crystal; symmetry; system; method; remark; result
Fe2AlGe; P4/mmm; -; r2SCAN; -; "density of electronic states g(E) within roughly 0.4 eV on either side of the Fermi level 0.769 states/eV per atom; near-E_F spin polarization -30.14 %; highest spin moment of any atom 0.177 μB; energy relative to the composition-weighted average of FeAl and FeGe in their Pm-3m forms -71.74 meV per atom"
orthorhombic Ir3Pd3Ge2Si; No. 38; -; PBEsol; without LO-TO splitting; highest optical phonon frequency at Γ 399 1/cm
trigonal MoRuIrO6; No. 156; -1% biaxial strain parallel to (0001); HSE12s; -; total magnetic moment per atom 0.21 Bohr magnetons per atom
monoclinic ZnCdGa4O8; No. 12; shear strain of +2.4% between the [001] and [010] directions; MACE-MPA-0 (machine-learned potential); -; "energy difference ΔE with respect to the unstrained lattice 0.955 meV per atom; shear stress 1.126 GPa"
tetragonal CsRbCa2As2; No. 99; -; PBEsol; -; bulk modulus B_0 22 GPa
tetragonal BeZn3O4; No. 115; -; r2SCAN; -; "lowest optical phonon frequency at Γ (imaginary shown as negative) 96.41 1/cm; orientationally averaged electronic relative permittivity ε_r,∞ 3.960; directionally averaged long-wavelength refractive index 1.990"
monoclinic Na2Ga2O2SSe; No. 6; -; LDA; -; theoretical VBM–CBM gap 2.13 eV
tetragonal ZnCd3Zr4Bi4; No. 107; -; PBEsol; -; theoretical VBM–CBM gap 0.00 eV
orthorhombic La4Au2Zn3Ag3; No. 42; -; MACE-MPA-0 (machine-learned potential); -; formation energy -0.50 eV atom⁻¹
tetragonal Sr4Sc4In3Ga; No. 107; -; optPBE-vdW; -; cell volume per atom 31.5 Å³/atom
BaIrRhO6; P312; -; r2SCAN; without LO-TO splitting; highest optical phonon frequency at Γ 695 1/cm
monoclinic CuAgB2O4; No. 5; -; LDA; -; hole effective mass (harmonic mean over directions) 2.139 mₑ
InSi5; P4/mmm; -; optB88-vdW; -; formation energy 0.56 eV atom⁻¹
Cu2GaBS4; I-4; -; PBEsol; without LO-TO splitting; highest optical phonon frequency at Γ 611 1/cm
trigonal Mg3LaAl8; No. 156; -; r²SCAN-L; -; theoretical VBM–CBM gap 0.00 eV
tetragonal Al2PAs; No. 115; ε_[001] = +1.2%, uniaxial; r2SCAN; -; cell volume per atom 21.7 Å³/atom
Cu2HfP2; P-3m1; -; HSE12s; -; density of electronic states g(E) within roughly 0.2 eV on either side of the Fermi level 0.079 states/eV per atom
tetragonal HgAu5Cu2; No. 139; -; HSE06; -; theoretical VBM–CBM gap 0.00 eV
In5PAs2Sb2; C2/m; +4.5% shear strain between [001] and [010]; LDA; -; theoretical VBM–CBM gap 0.00 eV
tetragonal Ag2Au; No. 139; +3% biaxial strain parallel to (001); HSE06; without LO-TO splitting; highest optical phonon frequency at Γ 141 1/cm
orthorhombic CdMg4SSe4; No. 44; -; HSE06; -; theoretical E_g (direct) 3.089 eV
trigonal HfNb2Au9; No. 164; with the lattice vectors of Nb2VAu9; r2SCAN; doubtful: a missing or small moment may come from starting with too little spin, or none; lowest optical phonon frequency at Γ (imaginary shown as negative) -25.71 1/cm
orthorhombic CsKLi2Cl4; No. 65; -; HISS+SOC; -; electron effective mass 0.51 mₑ
triclinic AgAlSnTe3S; No. 1; -; MACE-MPA-0+D3(BJ) (machine-learned potential); -; "isotropic aggregate V_S 1.550 km s⁻¹; elastic-constant Debye temperature T_D 166.2 K"